DFT results

ZrTiCo(201) surface (#62), without spin polarization | DFT (r2SCAN) | specific surface energy: 2.09 J/m2
Hf3GaO(010) surface (#63) | DFT (PBEsol) | specific surface energy: 1.70 J/m2
CuInSeS(010) surface (#9) | DFT (r2SCAN) | specific surface energy: 0.45 J/m2
Bi3InTa4O16(21-1) surface (#3) | DFT (r2SCAN) (remark: perhaps lowered by a distortion) | specific surface energy: 0.86 J/m2
Suzuki-phase Na6MgBr8(100) surface | DFT (r2SCAN) | specific surface energy: 0.17 J/m2
huntite-type GdCr3(BO3)4(01-12) surface | r2SCAN+U | specific surface energy: 1.43 J/m2
Cu2BeGeS4(123) surface (#82) | DFT (r2SCAN) (remark: may be polar) | specific surface energy: 0.65 J/m2
defect chalcopyrite ZnAl2Te4(110) surface | r2SCAN+rVV10 (remark: may be polar) | specific surface energy: 0.62 J/m2
Hg2ZnSe3(130) surface (#44) | DFT (r2SCAN) | specific surface energy: 0.26 J/m2
zinc-blende BP (F-43m), (100) surface | r2SCAN+rVV10 (remark: may be polar) | specific surface energy: 2.64 J/m2
AgZnGaTe3(150) surface (#20) | r2SCAN+rVV10 | specific surface energy: 0.49 J/m2
MgTe2O5(001) surface (#60) | DFT (r2SCAN) | specific surface energy: 0.38 J/m2